r2SCAN, for the best-conducting or the mean polarisation run on Ag1 Rb3 (space group P2_1/m), wavelength: 633, thickness: 10 finished: E_pl of the lowest plasmon mode (best-conducting or average polarization) = 3.83 eV
r2SCAN, for the best-conducting or the mean polarisation run on O4 Sc3 (space group Cmmm) finished: E_pl of the lowest plasmon mode (best-conducting or average polarization) = 2.18 eV
r2SCAN, for the best-conducting or the mean polarisation run on lithiated spinel LiTiO2 (remark: above a zero of ε1 at 0.39 eV that is too damped to count) finished: E_pl of the lowest plasmon mode (best-conducting or average polarization) = 2.13 eV
r2SCAN, for the best-conducting or the mean polarisation run on Ni2 Sb1 Te2 (space group P6_3/mmc) (remark: above a zero of ε1 at 0.94 eV that is too damped to count) finished: E_pl of the lowest plasmon mode (best-conducting or average polarization) = 17.91 eV
r2SCAN, for the best-conducting or the mean polarisation run on Ba2 Nb1 O4 (space group I4/mmm) finished: E_pl of the lowest plasmon mode (best-conducting or average polarization) = 1.77 eV
r2SCAN, for the best-conducting or the mean polarisation run on Mg1 N4 Ti3 (space group Pm-3m) finished: E_pl of the lowest plasmon mode (best-conducting or average polarization) = 1.85 eV
r2SCAN, for the best-conducting or the mean polarisation run on Sc1 Se1 Zn1 (space group P4/nmm) finished: E_pl of the lowest plasmon mode (best-conducting or average polarization) = 2.07 eV
r2SCAN, for the best-conducting or the mean polarisation run on Al4 Na1 O27 Re4 W3 (space group P2_1), wavelength: 633, thickness: 10 finished: E_pl of the lowest plasmon mode (best-conducting or average polarization) = 1.93 eV
r2SCAN, for the best-conducting or the mean polarisation run on Ca1 S3 Y2 (space group C2/m) finished: E_pl of the lowest plasmon mode (best-conducting or average polarization) = 2.50 eV
r2SCAN, for the best-conducting or the mean polarisation run on Ag1 Ga1 Mg1 (space group Pnma) finished: E_pl of the lowest plasmon mode (best-conducting or average polarization) = 11.02 eV
r2SCAN, for the best-conducting or the mean polarisation run on SrCa2LaIr (space group P4/mmm) (remark: above a zero of ε1 at 0.59 eV that is too damped to count) finished: E_pl of the lowest plasmon mode (best-conducting or average polarization) = 9.87 eV
r2SCAN, for the best-conducting or the mean polarisation run on Hg2 In4 Mn1 Sn2 (space group C2/m) finished: E_pl of the lowest plasmon mode (best-conducting or average polarization) = 11.52 eV